r²SCAN+rVV10 predicts that orthorhombic ScO(OH) (scandium oxyhydroxide) (space group #36) has a lowest optical vibration at Γ of 178 cm⁻¹ and a highest vibration at Γ, with the longitudinal shift of 3377 cm⁻¹.